* NbOCl3 (P42/mnm): HSE06@PBE calculated Eg^dir 4.122 eV
* Sb2SeTe2 (C2/m, #12), (001) in-plane biaxial strain of +1.5%, no out-of-plane cell relaxation: DFT (PBEsol) strain energy 3.030 meV/atom, mean in-plane stress σ∥ (positive = tensile) 1.066 GPa